DFT results

aluminum nitride (AlN), gold-for-aluminum substitution, charge +1, spin 3/2, about C3v symmetry, nucleus: N with 4 Al at 1.87 to 1.90 Å, 4.8 Å from the atom with the most spin, mean of 6 alike
functional: r²SCAN on HSE06 geometries
remark: in a test radical the isotropic part was over 25% off the all-electron value
isotropic ¹⁴N hyperfine coupling a: 1.03 MHz
axial ¹⁴N hyperfine coupling b (A∥ = a + 2b): 0.61 MHz